Calculated properties

crystal & symmetry & case & method & remark & result \\
\hline
H at an interstitial site in amorphous In-Ga-Zn oxide (In:Ga:Zn = 1:4:1 at. ratio) & - & mean value over samples & HSE06 (relaxed in HSE06) & a learned potential made the glass; the activation energy is too high, to judge by measurements & long-range diffusion barrier relative to the most stable site, q = +1 1.46 eV \\
perovskite CaTiO3 with 1 La for Ca and 1 Ga for Ti in 8 formula units & - & one quasi-random cell, stress-free, space group P1, pseudocubic axes a ≤ b ≤ c & LDA & the same calculation in r2SCAN+rVV10 missed its lab check; the cell is polar, so this may be a frozen ferroelectric's response & a-axis soft-mode frequency 141 cm⁻¹; soft-mode frequency ω$_{s}$ in the b direction 79 cm⁻¹; soft-mode wavenumber along c 95 cm⁻¹; soft-mode fraction of the ionic dielectric constant along a 0.29; fraction of the b-axis ionic permittivity due to the soft mode 0.46; proportion of the ionic dielectric response along c arising from the soft phonon 0.22 \\
amorphous HfO$_{2}$ surface with an OH density of 6.7 nm⁻² & - & reaction O-H* + Hf(OtBu)4 → O-Hf(OtBu)3* + tBuOH (Hf(OtBu)4 = tetrakis(tert-butoxo)hafnium), surface cell area 2.39 nm², p = 10 Pa & transition-state theory on ωB97M-V//r2SCAN+rVV10 & r2SCAN+rVV10 missed its lab check on sticking probabilities; includes a surface proton's move; one patch of a glass that a learned potential made & lg(r$_{net}$ / s⁻¹) per site, competing pathways excluded, T = 150 °C 4.1; lg(r$_{net}$ / s⁻¹) per site, competing pathways excluded, T = 250 °C 4.0; lg(r$_{net}$ / s⁻¹) per site, competing pathways excluded, T = 350 °C 4.0; lg(r$_{net}$ / s⁻¹) per site, competing pathways excluded, T = 450 °C 4.0 \\
amorphous InGaZnO$_{4}$ & - & In atom (with a share of the trapped electrons; neighbours O at 2.08, 2.13 and 2.15 Å; nearest metal Ga at 2.66 Å; 4.68 Å from the defect) at interstitial H (charge -1; as a hydroxyl; nearest metals Zn at 2.4 Å, Zn at 2.4 Å, Zn at 2.5 Å, In at 2.7 Å and Ga at 2.8 Å) & LAK ΔSCF on r2SCAN geometries & not checked against measurements; a learned potential made the glass; metals trap two of the electrons, and in HSE06 such forms are almost never as stable as charge +1; includes a lasting rearrangement of the glass; without the cell's charged background, about 0.2 eV higher per unit of positive charge & In 3d core-level binding energy shift relative to the In average in the defect-free film -0.29 eV \\
gaseous Me2C=CH2 & - & name: isobutene & r2SCAN-D4//ωB97X-D3(BJ) & this method's mean absolute error is over its lab check's limit & vertical ionization potential 9.13 eV \\
near-interface N dangling bond back-bonded to three Ga atoms in Al$_{2}$O$_{3}$/GaN(0001) & - & 1.1 Å into the GaN from interface 2, the N face, (000-1), of GaN against Al2O3, total charge +1, reaction: among the atoms of N-H + H on an anion, a step that breaks N-H, Al-O, Al-O, Al-O and O-H and forms N-H, Al-O, O-Al, Al-O and O-H & r2SCAN + harmonic transition-state theory & one path at one site in one model; a more direct path may be much lower; only H's modes are counted; no tunnelling; not checked against measurements & H/D KIE for the forward step at 125 °C 4.3; H/D KIE for the forward step at 400 °C 2.6; deuterium kinetic isotope effect (k$_{H}$/k$_{D}$) for the backward reaction at 125 °C 3.9; deuterium kinetic isotope effect (k$_{H}$/k$_{D}$) for the backward reaction at 400 °C 2.3 \\
Y$_{4}$Co$_{3}$Ga$_{16}$ & P4/mmm, #123 & crystal structure from r2SCAN & r2SCAN + Boltzmann transport with a constant mean free path & not checked against measurements & orbital magnetoresistance with the field perpendicular to the current (three-axis average, field × mean free path = 100 T nm) 2.3 %; orbital magnetoresistance with the field perpendicular to the current (three-axis average, field × mean free path = 1000 T nm) 76 %; ordinary (orbital) longitudinal magnetoresistance averaged over three axes at a field–mean-free-path product of 100 T nm 1.6 %; ordinary (orbital) longitudinal magnetoresistance averaged over three axes at a field–mean-free-path product of 1000 T nm 29 % \\
N-for-O substitution in the W(110)/a-SiO$_{2}$/W(110) stack (excess O: 1.8 nm⁻²) & - & interface 1, a-SiO$_{2}$ side, 9.2 Å from the electrode's surface plane, site bonded to 2 Si, 8.8×10¹³ /cm² & HSE06 & one site in one model & charge state adopted at the electrode's Fermi energy -1 e; number of electrons transferred from the defect to the electrode (Bader) -0.43; distance from the N atom to its nearest bonded neighbour, Si 1.61 Å; atoms-in-molecules (AIM) net charge on the nitrogen atom -2.32 e \\